MnFe2Co3 (P4/mmm), (203) surface by r2SCAN => surface energy 2.82 J/m²
GaPt (P4/mmm), (112)-oriented surface by r2SCAN => surface energy 0.32 J/m²
Ta3B2 (P4/mbm), (221) surface by PBEsol => surface energy 3.66 J/m²
Al₁₉Co₆ (C2/m), (010)-oriented surface, non-spin-polarized by r2SCAN => surface energy 1.40 J/m²
Sc₂SiTe (R3̄m), (101̄4)-oriented surface by r2SCAN+rVV10 => surface energy 0.83 J/m²
MgSi (P2₁/m), (012)-oriented surface by r2SCAN => surface energy 0.74 J/m²
IrNi₂V (P4/mmm), (212)-oriented surface by r2SCAN => surface energy 2.74 J/m²
NaYI4 (P2/c), (110) surface by r2SCAN => surface energy 0.09 J/m²
Ca2Ni3Ge2 (Pmma), (101) surface, no spin by r2SCAN => surface energy 1.26 J/m²
Nb₂TcZr (Immm), (011)-oriented surface by r2SCAN => surface energy 2.48 J/m²
AsNi₇Si₁₆ (Fm3̄m), (331)-oriented surface, non-spin-polarized by r2SCAN => surface energy 0.89 J/m²
Ga₅O₁₂Sc₃ (Cm), (101̄)-oriented surface by r2SCAN => surface energy 0.98 J/m²
AlSiY (Cmcm), (001)-oriented surface by r2SCAN => surface energy 1.26 J/m²
B₄Ba₄CaLiO₂₈Si₈ (Cm), (110)-oriented surface by r2SCAN => surface energy 0.90 J/m²
LaNi₄Pt (Cmmm), (221)-oriented surface by r2SCAN => surface energy 1.83 J/m²
FeO₆RhSr₃ (R3̄c), (112̄0)-oriented surface by r2SCAN => surface energy 1.08 J/m²
Co₁₂Mn₅Y₂ (R3̄m), (011̄1)-oriented surface by r2SCAN => surface energy 1.91 J/m²
Ca₁₆CuO₃₂Si₇ (P1), (001)-oriented surface by r2SCAN => surface energy 1.02 J/m²
Mg₄SSe₃ (R3m), (112̄3)-oriented surface by r2SCAN+rVV10 => surface energy 0.81 J/m²
B₆Ni₂₁V₂ (Fm3̄m), (100)-oriented surface, non-spin-polarized by r2SCAN => surface energy 2.77 J/m²
N₃SiTi₄ (P6₃/mmc), (101̄1)-oriented surface by r2SCAN+rVV10 => surface energy 2.23 J/m²
Ag2Ga2Te3S (C2), (110) surface by r2SCAN+rVV10 => surface energy 0.42 J/m²
lanthanum orthoantimonate (P2₁/c), (001)-oriented surface by r2SCAN+rVV10 => surface energy 1.38 J/m²
CdGa₄Sb₄Se (R3m), (101̄1)-oriented surface by r2SCAN => surface energy 0.64 J/m²
MoNi₉Zn₂ (P4/mmm), (100)-oriented surface by r2SCAN => surface energy 2.46 J/m²
CdIn2SiN4 (I-42m), (112) surface by r2SCAN (remark: may be polar) => surface energy 2.09 J/m²
Ag₈GaZn₂ (C2/m), (111)-oriented surface by r2SCAN => surface energy 0.98 J/m²
MnMoN₂ (Pbcm), (111)-oriented surface by r2SCAN => surface energy 2.39 J/m²
BeNi₃Ti₂ (P6₃/mmc), (101̄0)-oriented surface by r2SCAN => surface energy 2.48 J/m²
CaCdSeS (P3m1), (11-20) surface by r2SCAN+rVV10 => surface energy 0.54 J/m²
ilmenite-type magnesium metagermanate, (101̄7)-oriented surface by r2SCAN+U => surface energy 1.31 J/m²
CdMg₃Se₄ (Pmn2₁), (100)-oriented surface by r2SCAN => surface energy 0.46 J/m²